Simulation summary

## (101)-oriented alpha-cristobalite SiO₂ with a silanol number of 4.9 OH/nm2 (all single silanols), reaction O-Ta(NMe2)2(OH)2* + H2O → O-Ta(NMe2)(OH)3* + HNMe2 (co-reactant's ligand exchange; following O-H* + Ta(NMe2)5 → O-Ta(NMe2)4* + HNMe2 and then O-Ta(NMe2)4* + H2O → O-Ta(NMe2)3(OH)* + HNMe2 and then O-Ta(NMe2)3(OH)* + H2O → O-Ta(NMe2)2(OH)2* + HNMe2; the grafted Ta is bonded to one O and one OH of the surface), A_cell = 1.63 nm²
transition-state theory on rev-vdW-DF2//r2SCAN+rVV10 results
remark: r2SCAN+rVV10 missed its lab check on barriers; the products lie above the transition state
log10 of the rate of crossing the barrier in s⁻¹ (from the gas at 1 Torr, per free site, 300 °C): 4.7
log10 of the rate of crossing the barrier in s⁻¹ (from the gas at 1 Torr, per free site, 400 °C): 4.2
log10 of the rate constant of crossing the barrier in s⁻¹ (from the adsorbed state, 100 °C): 8.3
log10 of the rate constant of crossing the barrier in s⁻¹ (from the adsorbed state, 200 °C): 9.2
log10 of the rate constant of crossing the barrier in s⁻¹ (from the adsorbed state, 300 °C): 9.7
log10 of the rate constant of crossing the barrier in s⁻¹ (from the adsorbed state, 400 °C): 10.1